{"compound": "TiVMo2N4", "space_group": "P2/m", "method": "vdW-DF3-opt1", "density of states within about 0.4 eV of the Fermi energy [states/eV per atom]": 0.423}
{"compound": "ordered AlP0.75As0.25", "space_group": "Amm2", "system": "neutral antisite P on the Al sublattice (site 1 of 5), 32-atom supercell, referenced to the pure elements", "method": "PBEsol+D3(BJ)", "remark": "doubtful: it includes the strain energy of another functional's geometry", "defect formation energy [eV]": 2.8}
{"compound": "TiNbMo2N4", "space_group": "P-6m2", "system": "neutral Mo monovacancy, cell size N_atoms = 32", "method": "hybrid DFT (HSE06)", "density of states within about 0.4 eV of the Fermi energy [states/eV per atom]": 0.275}
{"compound": "CdSbP", "space_group": "C2", "system": "(100) surface, 4.4 Å film", "method": "DFT (LDA)", "ionization potential (IP) [eV]": 4.7}
{"compound": "ZrTaAlC", "space_group": "P6_3mc", "system": "O replacing C, x_O = 25%", "method": "DFT-PBEsol", "density of states within about 0.4 eV of the Fermi energy [states/eV per atom]": 0.328}
{"compound": "PdCuSn", "space_group": "I4/mmm", "system": "neutral Sn-on-Pd antisite, 30-atom cell", "method": "hybrid DFT (HSE06)", "density of states within about 0.4 eV of the Fermi energy [states/eV per atom]": 0.269}
{"compound": "CrPd4", "system": "(001) film, about 8 Å thick, with V for the outermost Cr", "method": "hybrid DFT (HSE06)", "density of states within about 0.2 eV of the Fermi energy [states/eV per atom]": 0.316, "spin polarisation in the vicinity of the Fermi level [%]": 33.21, "maximum atom-resolved spin moment [μB]": 3.711}
{"compound": "MgFeF4", "space_group": "C2/c", "system": "Cl replacing F (next to 1 Fe and 2 Mg), 1 of 16 replaced", "method": "mTASK", "total spin moment ms of the cell [μB]": 16, "maximum atom-resolved spin moment [μB]": 3.820}
{"compound": "YTaCo4B4", "space_group": "P4/mmm", "system": "neutral antisite Y on the Co sublattice, 40-atom supercell, referenced to the pure elements", "method": "r2SCAN+rVV10", "defect formation energy [eV]": 5.4}
{"compound": "CaMoSiO5", "space_group": "C2/c", "system": "Bi substituting for Si, 1 in 4", "method": "DFT (r2SCAN)", "unit-cell edge length a [Å]": 6.889, "b [Å]": 8.929, "c [Å]": 7.399, "average distance from the impurity site to the 4 nearest atoms [Å]": 2.150, "relative change in mean atomic volume [%]": 6.253}
{"compound": "Fe4Al3", "space_group": "I4/mmm", "system": "(1 0 1) face, d_slab = 8.7 Å", "method": "hybrid DFT (HSE06)", "work function Φ [eV]": 3.8}
{"compound": "B4PAs2Sb", "space_group": "Cm", "system": "(0 1 0) face, d_slab = 5.1 Å", "method": "DFT (r2SCAN)", "remark": "doubtful", "work function Φ [eV]": 5.6}
{"compound": "Ti4NiGaN2", "space_group": "P-6m2", "system": "(11-20) surface, 5.9 Å film", "method": "r2SCAN+rVV10", "remark": "doubtful: it includes the strain energy of another functional's geometry", "surface formation energy [J/m²]": 2.4}
{"compound": "RuIr2NiAl4", "space_group": "P4mm", "method": "BLYP", "remark": "doubtful: it includes the strain energy of another functional's geometry", "formation enthalpy [eV/atom]": -0.8}
{"compound": "ordered Sn0.4Ge0.6", "space_group": "C2/m", "system": "Sb replacing Ge (site 2 of 3), 1 of 18 replaced", "method": "DFT (LDA)", "density of states within about 0.4 eV of the Fermi energy [states/eV per atom]": 0.187}
{"compound": "Ni2CuAl", "space_group": "I-4m2", "system": "(1 0 0) face, d_slab = 3.6 Å", "method": "DFT-PBEsol", "density of states within about 0.2 eV of the Fermi energy [states/eV per atom]": 0.885}